First-principles data

amorphous Si$_{3}$N$_{4}$ surface with 4.3 NH$_{2}$ nm⁻² and 4.3 NH nm⁻², reaction N-H* + MoOF4 → N-MoOF3* + HF at a full inhibitor layer of acetylacetone (enol) (bound by Hacac + NH2* → C5H7O2* + NH3; 3.4 per nm²), 1.16 nm² cell | HSE06-D3(BJ)//r2SCAN+rVV10 (remark: not checked against measurements; from a constrained structure, not a true saddle; its edge-sharing tetrahedra may be unusually reactive; one patch of a glass that a learned potential made; the slab has a lower form) | transition-state level, with the zero of energy at the separated reactants 0.69 eV | barrier height measured from the adsorbed state 1.92 eV | E$_{TS}$(inhibited) − E$_{TS}$(uninhibited), each at its best site 1.55 eV
clean W(110), reaction Ru(EtCp)2 → Ru(EtCp)* + EtCp* (Ru(EtCp)2 = bis(ethylcyclopentadienyl)ruthenium) at a full inhibitor layer of 3-hexyne (bound by hexyne → C6H9* + ½ H2; 3.4 per nm²), 1.48 nm² cell | optB88-vdW//r2SCAN+rVV10 (remark: not checked against measurements; from a constrained structure, not a true saddle; its electronic state is in doubt) | transition-state level, with the zero of energy at the separated reactants 8.14 eV | barrier height measured from the adsorbed state 9.10 eV | E$_{TS}$(inhibited) − E$_{TS}$(uninhibited), each at its best site 10.90 eV
bare Ru(0001), reaction Ru(EtCp)2 → C14H17Ru* + H* (by C-H scission; Ru(EtCp)2 = bis(ethylcyclopentadienyl)ruthenium) at a full inhibitor layer of acetic acid (bound by AcOH → C2H3O2* + ½ H2; 7.6 per nm²), less one molecule per cell,, 1.57 nm² cell | optB88-vdW//r2SCAN+rVV10 (remark: not checked against measurements) | transition-state level, with the zero of energy at the separated reactants 0.58 eV | barrier height measured from the adsorbed state 1.39 eV | E$_{TS}$(inhibited) − E$_{TS}$(uninhibited), each at its best site 2.26 eV | reaction energy from the separated reactants to the adsorbed products 0.11 eV
amorphous SiO2 with 4.1 OH per nm², reaction [C4H10O2Si]H* + MoO2Cl2 → [C4H10O2Si]MoO2Cl* + HCl at a full inhibitor layer of butyltrihydroxysilane (bound by Si(nBu)(OH)3 + H* → SiC4H11O2* + H2O; 2.8 per nm²), 1.45 nm² cell | optB88-vdW//r2SCAN+rVV10 (remark: not checked against measurements; one patch of a glass that a learned potential made; the slab has a lower form) | transition-state level, with the zero of energy at the separated reactants -0.34 eV | barrier height measured from the adsorbed state 0.71 eV | reaction energy from the separated reactants to the adsorbed products -0.52 eV | ΔE$_{rxn}$ (separated reactants → separated products) -0.22 eV
amorphous Al$_{2}$O$_{3}$ surface with an OH density of 7.2 nm⁻², reaction [C2H5O]* + MoCl5 → Cl* + [C2H5O]MoCl4 at a full inhibitor layer of ethanol (bound by EtOH + OH* → C2H5O* + H2O; 5.4 per nm²), 1.11 nm² cell | optB88-vdW//r2SCAN+rVV10 (remark: not checked against measurements; from a constrained structure, not a true saddle; one patch of a glass that a learned potential made; the slab has a lower form) | transition-state level, with the zero of energy at the separated reactants -0.65 eV | barrier height measured from the adsorbed state 0.48 eV